Calculated properties

orthorhombic CdMg₃O₄ (Cmmm, No. 65) | N12-SX | calculated band gap 4.11 eV
C40 titanium disilicide (P6₂22, No. 180), under an applied pressure of 3 GPa | PBEsol | calculated band gap 0.00 eV [observed: TiSi2 (ε) at ambient pressure: band gap 0 eV (metallic, no gap)]
monoclinic Cu₆Ir (C2/m, No. 12) | r2SCAN | average DOS within approximately ±0.2 eV of the Fermi level 0.503 states/eV per atom
monoclinic Ag₂HgS₂SnTe₂ (C2, No. 5) | r2SCAN | V/N 28.9 Å3/atom
Lu2AuCu (Pmc21) | PBEsol+D3(BJ) (remark: doubtful: it includes the strain energy of another functional's geometry) | formation energy -0.52 eV per atom
tetragonal LaO₆Sc₂Y (P4/mmm, No. 123) | WC | calculated lowest direct bandgap 2.535 eV
monoclinic Ag₃Al₄Cu₆Rh₃ (Cm, No. 8) | LDA | calculated band gap 0.00 eV
C5H4N2O3Te2 (P-1) | rVV10 (remark: doubtful: the cell isn't fully relaxed) | formation energy -0.29 eV per atom
orthorhombic Li₂NbO₆Ta (Imm2, No. 44) | r2SCAN | directionally averaged hole effective mass (harmonic mean) 1.639 m_e
tetragonal GaHg₂LiTe₄ (I4̄, No. 82) | HSE06 | V/N 32.3 Å3/atom
Ni5CoCu4Bi2 (Cm) | PBEsol | V/N 13.1 Å3/atom
orthorhombic Al₃Co₂Ir₂Pt (Pmm2, No. 25) | r2SCAN | calculated band gap 0.00 eV